Crystal & Space group & Functional & Remark & Energy of mixing from Na2LiSb and Ag2LiSb in the P63/mmc structure [meV/atom] \\
\hline
Na3AgLi2Sb2 & P3m1 & HSE & doubtful: the cell and its end members may not have kept one structure & 4.288 \\
NaAg3Li2Sb2 & P3m1 & HSE & doubtful: the cell and its end members may not have kept one structure & -0.653 \\